Calculated properties

We ran HSE06 on a Mn_{Si} center in diamond cubic elemental silicon (Fd-3m) (charge 0, spin 3/2, about C3v symmetry, nucleus: Mn with 4 Si at 2.42 to 2.48 Å, part of the defect and with the most spin) (remark: may be spin-contaminated) and found that its net spin on the atom (in its Voronoi cell) is 4.173 electrons, its net s spin on the atom (in its PAW sphere) is 0.042 electrons and its net d spin on the atom (in its PAW sphere) is 3.912 electrons.
We ran PBEsol on HSE06 geometries on the Mg_{Hf}–N_{O} complex in monoclinic hafnium dioxide (P2₁/c) (charge +2, spin 1/2, on the O site with 3 Hf at a mean 2.08 Å, about C1 symmetry, nucleus: Hf with 7 O at 2.04 to 2.25 Å, 3.06 Å from the atom with the most spin) and found that its net spin on the atom (in its Voronoi cell) is 0.014 electrons.